Within r2SCAN+DMFT at 600 K with a fixed double counting, NdFe4Al8 (I4/mmm) (remark: 4f levels left out) is found to have a magnetic-ion contribution to the states at the poorer edge of the DMFT gap (0 if there is no gap or a wide band sets it) of 0.00 %.
InAl$_2$N$_3$ (Cmc2$_1$) was studied in r2SCAN meta-GGA, where its density equals 4.92 g/cc, its energy relative to competing phases equals 8 meV atom⁻¹ and its atomisation energy per atom equals 5.10 eV per atom.
Within r2SCAN+U+rVV10, cupromolybdite (Cu$_3$Mo$_2$O$_9$) is found to have a density of 4.65 g/cc and an energy relative to competing phases of 37 meV atom⁻¹.
Within r2SCAN meta-GGA, LaAsSe$_3$ (Pna2$_1$) is found to have a density of 5.55 g/cc, an energy relative to competing phases of 44 meV atom⁻¹ and an atomisation energy per atom of 4.09 eV per atom.
Within r2SCAN meta-GGA, Zn3In2Te6 (R3) is found to have a density of 5.57 g/cc, an energy relative to competing phases of 19 meV atom⁻¹ and an atomisation energy per atom of 2.59 eV per atom.
Within r2SCAN+rVV10, Ag2CdSiSe4 (I-42m) is found to have a rigidity modulus of 13 GPa and a Young's modulus of 36 GPa.
Within r2SCAN meta-GGA, hexagonal Laves phase ZrAl$_2$ is found to have a V/N of 18 Å³/atom.
ZnAlPS (R3m) was studied in r2SCAN meta-GGA, where its theoretical bandgap energy equals 0.3 eV.
Within r2SCAN meta-GGA, Zr3Mn4Si4 (Immm) is found to have a V/N of 16 Å³/atom.
Within r2SCAN meta-GGA, LiMgAl$_2$ (F-43m) is found to have a density of 2.03 g/cc, an atomisation energy per atom of 2.62 eV per atom and a density of states at the Fermi level of 0.386 per eV per atom.
Within AFQMC on cohesion (with the RPA's size correction), CsBaBr$_3$ (R3c) is found to have an AFQMC atomization energy per atom of 3.697 eV per atom and a relative correlation contribution to the cohesive energy of 23 %.
HfZrSb (Pnma) was studied in r2SCAN meta-GGA, where its net spin moment equals 0.0 μ_B/atom.